compound; case; functional; remark; result
gaseous ZnH(OiPr); name: hydrido(isopropoxo)zinc; binary-encounter-Bethe (BEB) theory on Hartree-Fock orbitals with an ωB97M-V threshold; not checked against measurements; "total electron-impact ionization cross section at 10 eV 0.0562 Å²; total electron-impact ionization cross section at 12 eV 0.339 Å²; total electron-impact ionization cross section at 15 eV 1.34 Å²; total electron-impact ionization cross section at 20 eV 3.90 Å²"
intermediate of the gas-phase reaction Ru(C2H5)Cp(CO)2 + Si(O)(OSiH3)2 → Ru(OSi(OSiH3)2(CH2CH3))Cp(CO)2; "singlet, in which the incoming O or N is bound to a CO's carbon; second reactant: a molecular model of a silanone, which is an Si=O; surface modeled: silica"; ωB97M-V//ωB97X-D3(BJ); not checked against measurements; enthalpy at 298 K relative to the separated reactants -124.7 kJ/mol
a-InZnO (In:Zn = 1:2); O atom (bonded to 2 In and 2 Zn at 2.00 to 2.18 Å), melt-quench model no. 6, without defects; r²SCAN with semicore states; "such values missed their lab check; a learned potential made the glass"; quadrupole coupling C_Q of ¹⁷O -3.25 MHz
the reaction RuH(PF3)* → Ru(PF3)* + H* on Al/Ru-terminated RuAl(110); -; harmonic transition-state theory on RPBE//rev-vdW-DF2; "a ligand is bound by another atom than usual; the barrier may be far too high, as the path may not begin at the reactant's lowest pose"; "log10 of the forward rate constant in s⁻¹ (200 °C) 9.2; log10 of the forward rate constant in s⁻¹ (300 °C) 10.0; log10 of the forward rate constant in s⁻¹ (400 °C) 10.6"